amorphous Te₀.₅Ge₀.₃₇Se₀.₁₃ was studied in r2SCAN with HSE06's shift (remark: a learned potential made the glass; this method failed a lab check: Tauc gap, between like materials), where its calculated Tauc optical gap equals 0.483 eV.
Within r2SCAN with HSE06's shift, amorphous silicon aluminum calcium oxynitride (Si₀.₄₆Al₀.₃Ca₀.₂₄O₀.₉₈N₀.₄₂) (remark: a learned potential made the glass) is found to have a calculated Tauc optical gap of 5.20 eV and an index of refraction at 633 nm of 1.748.
amorphous Sb35As15Te50 was studied in r2SCAN with HSE06's shift (remark: a learned potential made the glass; this method failed a lab check: Tauc gap, between like materials), where its calculated Tauc optical gap equals 0.581 eV.
Within r2SCAN with HSE06's shift, amorphous Se₀.₅Sb₀.₄₁Te₀.₀₉ (remark: a learned potential made the glass; this method failed a lab check: Tauc gap, between like materials) is found to have a calculated Tauc optical gap of 1.12 eV.
amorphous Zn₀.₅Ge₀.₂W₀.₂Mg₀.₁O₁.₆ was studied in r2SCAN with HSE06's shift (remark: a learned potential made the glass), where its calculated Tauc optical gap equals 4.05 eV and its index of refraction at 633 nm equals 1.901.
Within r2SCAN with HSE06's shift, amorphous Zr₀.₃₅Hf₀.₂₅La₀.₂₅Ti₀.₁₅O₁.₈₈ (remark: a learned potential made the glass) is found to have a calculated Tauc optical gap of 4.67 eV and an index of refraction at 633 nm of 2.134.
amorphous Zr₀.₆₄Ge₀.₃₆Ox was studied in r2SCAN with HSE06's shift (remark: a learned potential made the glass), where its calculated Tauc optical gap equals 5.32 eV and its index of refraction at 633 nm equals 2.015.
amorphous Zr₀.₅La₀.₃Hf₀.₂O₁.₈₅ was studied in r2SCAN with HSE06's shift (remark: a learned potential made the glass), where its calculated Tauc optical gap equals 5.15 eV and its index of refraction at 633 nm equals 2.138.
Within r2SCAN with HSE06's shift, amorphous As19S44Se37 (remark: a learned potential made the glass; this method failed a lab check: Tauc gap, between like materials) is found to have a calculated Tauc optical gap of 1.81 eV.
Within r2SCAN with HSE06's shift, amorphous boron aluminum yttrium oxynitride (B₀.₆₂Al₀.₃Y₀.₀₈ON₀.₃₃₃) (remark: a learned potential made the glass) is found to have a calculated Tauc optical gap of 5.19 eV and an index of refraction at 633 nm of 1.685.
Within r2SCAN with HSE06's shift, amorphous Te₀.₄₃S₀.₂₅Ge₀.₂Ga₀.₁₂ (remark: a learned potential made the glass; this method failed a lab check: Tauc gap, between like materials) is found to have a calculated Tauc optical gap of 0.802 eV.
Within r2SCAN with HSE06's shift, amorphous Si61Mg39 oxynitride with 15% N (remark: a learned potential made the glass) is found to have a calculated Tauc optical gap of 5.57 eV and an index of refraction at 633 nm of 1.641.
Within r2SCAN with HSE06's shift, amorphous S₀.₄₈As₀.₄Se₀.₁₂ (remark: a learned potential made the glass; this method failed a lab check: Tauc gap, between like materials) is found to have a calculated Tauc optical gap of 1.99 eV.
amorphous Se₀.₃₅As₀.₂₉Te₀.₂₅Ge₀.₁₁ was studied in r2SCAN with HSE06's shift (remark: a learned potential made the glass; this method failed a lab check: Tauc gap, between like materials), where its calculated Tauc optical gap equals 1.13 eV.
amorphous TiSiOx (Ti:Si = 87:13) was studied in r2SCAN with HSE06's shift (remark: a learned potential made the glass), where its calculated Tauc optical gap equals 4.05 eV and its index of refraction at 633 nm equals 2.293.
Within r2SCAN with HSE06's shift, amorphous Si15Se62S23 (remark: a learned potential made the glass; this method failed a lab check: Tauc gap, between like materials) is found to have a calculated Tauc optical gap of 1.71 eV.
Within r2SCAN with HSE06's shift, amorphous Ge₀.₆₃Pb₀.₃₇O₁.₆₃ (remark: a learned potential made the glass) is found to have a calculated Tauc optical gap of 3.86 eV and an index of refraction at 633 nm of 1.955.
Within r2SCAN with HSE06's shift, amorphous Sb36Ge22S31Se11 (remark: a learned potential made the glass; this method failed a lab check: Tauc gap, between like materials) is found to have a calculated Tauc optical gap of 0.722 eV.
Within r2SCAN with HSE06's shift, amorphous Ge25Se38Te37 (remark: a learned potential made the glass; this method failed a lab check: Tauc gap, between like materials) is found to have a calculated Tauc optical gap of 1.01 eV.
amorphous Ge₀.₃₁S₀.₃₁Si₀.₁₉Te₀.₁₉ was studied in r2SCAN with HSE06's shift (remark: a learned potential made the glass; this method failed a lab check: Tauc gap, between like materials), where its calculated Tauc optical gap equals 0.970 eV.
Within r2SCAN with HSE06's shift, amorphous Sb₀.₅₅Te₀.₂₃Si₀.₁₅S₀.₀₇ (remark: a learned potential made the glass; this method failed a lab check: Tauc gap, between like materials) is found to have a calculated Tauc optical gap of 0.303 eV.
amorphous silicon aluminum oxynitride (Si₀.₇₇Al₀.₂₃O₁.₃₇₁N₀.₃₄₃) was studied in r2SCAN with HSE06's shift (remark: a learned potential made the glass), where its calculated Tauc optical gap equals 6.10 eV and its index of refraction at 633 nm equals 1.615.
amorphous Ge50S27Te23 was studied in r2SCAN with HSE06's shift (remark: a learned potential made the glass; this method failed a lab check: Tauc gap, between like materials), where its calculated Tauc optical gap equals 0.593 eV.
amorphous As₀.₅Te₀.₃₄Sb₀.₁₆ was studied in r2SCAN with HSE06's shift (remark: a learned potential made the glass; this method failed a lab check: Tauc gap, between like materials), where its calculated Tauc optical gap equals 0.747 eV.
amorphous Si66Ta24Hf5Zr5 oxide was studied in r2SCAN with HSE06's shift (remark: a learned potential made the glass), where its calculated Tauc optical gap equals 5.27 eV and its index of refraction at 633 nm equals 1.667.
Within r2SCAN with HSE06's shift, amorphous Ge31Te57Se12 (remark: a learned potential made the glass; this method failed a lab check: Tauc gap, between like materials) is found to have a calculated Tauc optical gap of 0.693 eV.
Within r2SCAN with HSE06's shift, amorphous hafnium lutetium strontium oxynitride (Hf₀.₈₅Lu₀.₀₉Sr₀.₀₆O₀.₇₅₈N₀.₇₅₈) (remark: a learned potential made the glass) is found to have a calculated Tauc optical gap of 3.29 eV and an index of refraction at 633 nm of 2.441.
amorphous silicon oxynitride (SiO₀.₂₅₅N₁.₁₆₃) was studied in r2SCAN with HSE06's shift (remark: a learned potential made the glass), where its calculated Tauc optical gap equals 4.58 eV and its index of refraction at 633 nm equals 1.963.
amorphous boron aluminum calcium oxynitride (B₀.₅Al₀.₃₆Ca₀.₁₄O₀.₅₇₂N₀.₅₇₂) was studied in r2SCAN with HSE06's shift (remark: a learned potential made the glass), where its calculated Tauc optical gap equals 4.70 eV and its index of refraction at 633 nm equals 1.796.
Within r2SCAN with HSE06's shift, amorphous Ta₀.₅₁Bi₀.₃₆La₀.₁₃O₂.₀₁ (remark: a learned potential made the glass) is found to have a calculated Tauc optical gap of 4.24 eV and an index of refraction at 633 nm of 2.192.
Within r2SCAN with HSE06's shift, amorphous La₀.₉₅Hf₀.₀₅Ox (remark: a learned potential made the glass) is found to have a calculated Tauc optical gap of 4.84 eV and an index of refraction at 633 nm of 2.100.
amorphous Si55La25Ti20 oxide was studied in r2SCAN with HSE06's shift (remark: a learned potential made the glass), where its calculated Tauc optical gap equals 4.55 eV and its index of refraction at 633 nm equals 1.790.